Crystal; Space group; Functional; Result
Pd6BiSe; R-3m; r2SCAN; "average net Bader charge per Pd atom -0.09 e; average net Bader charge per Bi atom 0.64 e; average net Bader charge per Se atom -0.12 e"
InPt₆Ba₂As; R3̄m, No. 166; r2SCAN; "average net Bader charge per Ba atom 1.40 e; average net Bader charge per Pt atom -0.61 e; average net Bader charge per In atom 0.74 e; average net Bader charge per As atom 0.15 e"